compound  space group  case  theory  remark  result
(010)-oriented SiGe2N4 surface  P2_1/m, #11  thickness t = 4.5 Å  WC  doubtful: it includes the strain energy of another functional's geometry  γ_surf 2.43 J/m^2
MoGeSi  I4mm  (110) surface, 6.9 Å film  vdW-DF-C09  -  DOS near EF (about ±0.2 eV) 0.696 states/eV per atom
ordered Zr0.5Ti0.5Se2  P2/m, #10  sheet, 1 layer thick  LDA (VWN)  doubtful  DOS near EF (about ±0.2 eV) 0.179 states/eV per atom
Na2CdCl4  Pbam, #55  -  HSE06@PBE  -  computed maximum bandgap in the neighbourhood of the Fermi energy 5.056 eV; computed energy separation between the highest filled and lowest empty states 5.056 eV
RuNiGe4  R-3m  -  PET-OMat-S (machine-learned potential)  -  formation enthalpy -0.12 eV/atom
3R-MoSSe  R3m, #160  sheet, 2 ML  PBE+D3(BJ)  doubtful  ionisation energy 4.47 eV
ordered Sn0.5Si0.5O2  Pmn2_1, #31  -  PBEsol+D3(BJ)  -  orientationally averaged effective hole mass (harmonic average) 1.893 m_0
(100)-oriented ordered LaGa0.5Al0.5O3 surface  I4/m, #87  thickness t = 10.8 Å  LDA  -  ionisation energy 6.51 eV
Hf2NbTa2C5  Imm2, #44  -  PBE  -  V/N 11.7 Å3/atom
MoVS3Te  Pm  sheet, 1 layer  PBE+D3(BJ)  -  net magnetic moment μ 0.00 μB per atom
(001)-oriented tetragonal WSi2 surface  -  thickness t = 7.9 Å  PBEsol  doubtful: it includes the strain energy of another functional's geometry  γ_surf 2.74 J/m^2
rock-salt ScSe  Fm-3m  (001) surface, 16.2 Å film  PBEsol  -  electron work function 3.30 eV
(11-20)-oriented AgCuAl2 surface  R3m, #160  thickness t = 4.3 Å  r²SCAN  -  electron work function 4.24 eV
Sc2GaN3  I4/mmm  (001) surface, 19.7 Å film  PBEsol  -  CBM depth below vacuum 3.33 eV
ordered Cd0.8Zn0.2Te  Imm2, #44  -  PET-MAD-S 1.6 (machine-learned potential)  -  V/N 33.8 Å3/atom
ullmannite NiSbS  -  -  r²SCAN  -  DOS near EF (about ±0.4 eV) 0.453 states/eV per atom
Ga4TeSe3  P3m1  Br substituting for Se (site 6 of 6), 1 in 18  PBE+D3(BJ)  -  computed maximum bandgap in the neighbourhood of the Fermi energy 0.293 eV; computed energy separation between the highest filled and lowest empty states 0.000 eV
InGa4As5  I-4  -  PBEsol  -  V/N 23.9 Å3/atom
HfZrC2  P-6m2  (11-20) surface, 10.0 Å film  LDA  -  DOS near EF (about ±0.2 eV) 0.396 states/eV per atom
D019 WCo3  P63/mmc  Zr substituting for W, 1 in 6  PBE  -  net magnetic moment of the simulation cell (spin only) 6.497 μ_B; largest local magnetic moment (spin contribution) 0.480 μ_B
(010)-oriented InGaAlP3 surface  Cm, #8  thickness t = 8.0 Å  revPBE  -  computed E_gap 1.50 eV
HfTi2C3  P-3m1, #164  -  PW91  -  DOS near EF (about ±0.4 eV) 0.161 states/eV per atom
RuCoSi2  P21  (001) surface, 13.7 Å film  PBEsol  -  mean nearest-neighbour distance 2.323 Å; film thickness t from the outermost nuclear positions 12.13 Å; minimum nearest-neighbour distance 2.259 Å
Ta4SeS  -  Br substituting for S in a sheet, 1 in 4  PBE  doubtful  electron work function 3.69 eV